First-principles data

amorphous oxide of In and Ga in the atomic ratio 3:1, O atom (bonded to 4 In; to 3 In and 1 Ga without the defect; 3.54 Å from the defect) at interstitial H (charge -1; as a hydroxyl; nearest metals Ga at 2.3 Å, In at 2.4 Å, Ga at 2.6 Å, In at 2.6 Å and In at 3.4 Å)
functional: HSE06 on r2SCAN geometries
remark: such values missed their lab check; a learned potential made the glass; it may ionize in a larger cell; metals trap two of the electrons, and in HSE06 such forms are almost never as stable as charge +1
¹⁷O quadrupolar coupling constant C_Q: -2.93 MHz

amorphous mixed oxide of indium, gallium and zinc in the atomic proportions 10:1:1, O atom (bonded to 3 In; 3.91 Å from the defect) at interstitial H (charge -1; as a hydroxyl; nearest metals Ga at 2.5 Å, In at 2.7 Å, In at 2.9 Å, In at 2.9 Å and In at 2.9 Å)
functional: HSE06 on r2SCAN geometries
remark: such values missed their lab check; a learned potential made the glass; metals trap two of the electrons, and in HSE06 such forms are almost never as stable as charge +1
¹⁷O quadrupolar coupling constant C_Q: 4.95 MHz

amorphous mixed oxide of indium, gallium and zinc in the atomic proportions 1:4:1, O atom (bonded to 2 In and 2 Ga; to 1 In and 2 Ga without the defect; 2.99 Å from the defect) at interstitial H (charge -1; as a hydroxyl; nearest metals Ga at 2.4 Å, Ga at 2.7 Å, In at 2.8 Å, In at 3.0 Å and Ga at 3.1 Å)
functional: LAK on r2SCAN geometries
remark: such values missed their lab check; a learned potential made the glass; metals trap two of the electrons, and in HSE06 such forms are almost never as stable as charge +1
¹⁷O quadrupolar coupling constant C_Q: 2.04 MHz

amorphous Ga-Zn oxide (Ga:Zn = 2:1), O atom (bonded to 3 Ga and 1 Zn; 3.51 Å from the defect) at an O vacancy holding two H (charge 0; as two H on metals; the missing O was bonded to 2 Ga and 1 Zn; nearest metals Ga at 1.7 Å, Zn at 1.8 Å, Ga at 2.1 Å, Ga at 3.0 Å and Ga at 3.3 Å)
functional: HSE06 on r2SCAN geometries
remark: such values missed their lab check; a learned potential made the glass
¹⁷O quadrupolar coupling constant C_Q: 2.69 MHz